| compound | symmetry | system | functional | result |
|---|---|---|---|---|
| Ge2SiP4 | I-42m | (112) surface | r²SCAN | surface energy 0.86 J/m² |
| triclinic Ag$_{2}$CuO$_{4}$P | P1, triclinic | - | HSE06 | energy of formation -1.19 eV per atom |